First-principles data

DFT (r2SCAN) run on P42/nmc tetragonal Hf0.5Zr0.5O2, Ca on 3.12% of cation sites, compensating O vacancies on 1.56% of O sites, coherent with the (111) plane of the polar phase at -2% biaxial strain, in its own most stable orientation, one SQS supercell (Zr16Hf15CaO63) (remark: not checked against measurements; the tetragonal cell is distorted, and is tetragonal only on average) finished: shortest edge length of the pseudo-cubic unit cell = 5.095 angstrom, intermediate axis length of the pseudocubic unit cell = 5.107 angstrom, longest pseudocubic lattice constant = 5.154 angstrom